Ti2TaW5 in C2/m by PBEsol → W–neighbour distance averaged over the 8 closest atoms 2.735 angstrom, Ta–neighbour distance averaged over the 8 closest atoms 2.727 angstrom
Hf$_6$Mo$_2$Pd$_3$W in Cmmm, orthorhombic by r2SCAN → W–neighbour distance averaged over the 8 closest atoms 2.838 angstrom